PBEsol run on Q³ α-cristobalite SiO2(101) surface (4.9 SiOH nm⁻²), band of the bend of CH bonded to two C and Ru (mixed with the C-C stretch of CH bonded to two C and Ru; the 4th highest in wavenumber of 5 such; 2 modes per cell) at the reacting site after the step O-H* + RuCp2 → O-Ru(C5H5)* + CpH, cell covering 1.6 square nanometres (remark: not checked against measurements; the product may have lower forms; rough, from few k-points) finished: infrared intensity (per cell, summed over both in-plane directions) = 23 km/mol
rev-vdW-DF2 run on H-terminated Si(100)-(2×1) (one H per dimer atom), band of the umbrella of CH3 bonded to Si (3 modes per cell) at the reacting site after the step Si-H* + SiMe3(NMe2) → Si-SiMe3* + HNMe2, cell covering 1.2 square nanometres (remark: not checked against measurements; the product may have lower forms) finished: infrared intensity (per cell, field normal to the surface) = 5.7 km/mol